DFT results

- In2O3 in the amorphous phase, In atom (bonded to 5 O at 2.03 to 2.32 Å), pristine, quenched model 7: r²SCAN with semicore states (remark: such values missed their lab check, which had only other elements; a learned potential made the glass) ¹¹⁵In nuclear quadrupole coupling constant (C_Q) -272 MHz
- vapor-phase conversion of CoCl2 into CoH(OH)Cl2 via H2O oxidative addition: transition-state theory with Eckart tunneling on PW6B95-D3(BJ)//ωB97X-D3(BJ) (remark: the same calculation in ωB97M-V missed its lab check on rates; needs a change of spin, so may be far slower; may be far slower at low pressure; a path in another spin may be far faster) log_10(k_∞/cm³ molecule⁻¹ s⁻¹) at 100 °C on the doublet surface -49.8, log_10(k_∞/cm³ molecule⁻¹ s⁻¹) at 200 °C on the doublet surface -41.8, log_10(k_∞/cm³ molecule⁻¹ s⁻¹) at 300 °C on the doublet surface -36.6, log_10(k_∞/cm³ molecule⁻¹ s⁻¹) at 400 °C on the doublet surface -32.9
- adsorbate-free Rh(111), band of the antisymmetric Mo-F stretch of F bonded to Mo and Rh (the higher in wavenumber of 2 such; one mode per cell) at the reacting site after the step MoF6 → MoF5* + F*, supercell cross-section 1.0 nm²: GGA-PBEsol (remark: the product may have lower forms) mean bond length ⟨r⟩ of the stretching bonds 1.960 Å
- Pt [Fm-3m], (401) surface, unreconstructed, vicinal to (100): GGA-PBEsol (remark: not checked against measurements) work function Φ 5.58 eV; vs measured: Pt (Fm-3m): work function 5.3 eV (electrode metal)